Calculated properties

Crystal  Method  Remark  Electronic dielectric constant ε_el  Static dielectric constant
amorphous Si49Al32P19 oxide  r²SCAN+rVV10  a learned potential made the glass  2.23  4.47
Ge–As–Te–Se glass (21 at.% Ge, 26 at.% As, 43 at.% Te and 10 at.% Se)  r²SCAN+rVV10  a learned potential made the glass  13.9  20.3
Zn-Sn-O glass (cation ratio Zn:Sn = 75:25)  r²SCAN+rVV10  a learned potential made the glass  4.28  13.2
hafnium zirconium silicon oxide glass (Hf0.55Zr0.29Si0.16O2)  r²SCAN+rVV10  a learned potential made the glass  4.15  17.8
amorphous As29Se53Te18  r²SCAN+rVV10  a learned potential made the glass  9.86  16.0
amorphous Zn55In37Sn8 oxide  r²SCAN+rVV10  a learned potential made the glass  4.44  14.5
La-Si-Al-O-N glass (cation ratio La:Si:Al = 36:34:30, N/(N+O) = 0.15)  r²SCAN+rVV10  a learned potential made the glass  3.36  14.1
amorphous Pb50Bi20Ba10Te20 oxide  r²SCAN+rVV10  a learned potential made the glass  4.71  18.5